DFT results

the study of a defect (r2SCAN+rVV10, along one configuration coordinate) predicts that Ge on As's site in LiAl2AsS2 in I-4m2 has a defect emission linewidth (FWHM) at T = 300 K of 0.39 eV and a Huang–Rhys parameter S of the defect center of 9.5.

the study of a defect (r2SCAN, along one configuration coordinate) predicts that gallium incorporated on the silicon sublattice in tetragonal AgInSiSe4 in I-4, no. 82 has a defect emission linewidth (FWHM) at T = 300 K of 0.27 eV and a Huang–Rhys parameter S of the defect center of 10.2.

the study of a defect (r2SCAN+rVV10, along one configuration coordinate) predicts that lithium incorporated on the beryllium sublattice in wurtzite BeS in P63mc, no. 186 has a defect emission linewidth (FWHM) at T = 300 K of 0.39 eV and a Huang–Rhys parameter S of the defect center of 5.1.

the study of a defect (r2SCAN+rVV10, along one configuration coordinate) gives phosphorus incorporated on the sulfur sublattice in triclinic (As4S5)(S8)3 in P1, no. 1 a defect emission linewidth (FWHM) at T = 300 K of 0.29 eV and a Huang–Rhys parameter S of the defect center of 7.0.

the study of a defect (r2SCAN+rVV10, along one configuration coordinate) predicts that beryllium incorporated on the aluminum sublattice in orthorhombic AlTeAt in Pnma, no. 62 has a defect emission linewidth (FWHM) at T = 300 K of 0.33 eV and a Huang–Rhys parameter S of the defect center of 15.8.

the study of a defect (r2SCAN+rVV10, along one configuration coordinate) gives O vacancy in InAlO3 in Pnma a defect emission linewidth (FWHM) at T = 300 K of 0.67 eV and a Huang–Rhys parameter S of the defect center of 23.6.

the study of a defect (r2SCAN, along one configuration coordinate) predicts that sodium incorporated on the strontium sublattice in cubic SrSnTe2 in Fd-3m, no. 227 has a defect emission linewidth (FWHM) at T = 300 K of 0.31 eV and a Huang–Rhys parameter S of the defect center of 26.6.

the study of a defect (r2SCAN+rVV10, along one configuration coordinate) predicts that zinc incorporated on the gallium sublattice in tetragonal GaSeI in I41/a, no. 88 has a defect emission linewidth (FWHM) at T = 300 K of 0.45 eV and a Huang–Rhys parameter S of the defect center of 48.2.